When Ca6N3H2 in C2/m is calculated with r2SCAN, the magnetic moment is 0.00 μB per atom.

We ran r2SCAN on AlMg3La4 in P4/mmm and found that its magnetic moment is 0.00 μB per atom.

We ran r2SCAN on Al2La6C in Fm-3m and found that its magnetic moment is 0.00 μB per atom.

When AuRh4Ti5 in Pmmm is calculated with r2SCAN, the magnetic moment is 0.00 μB per atom.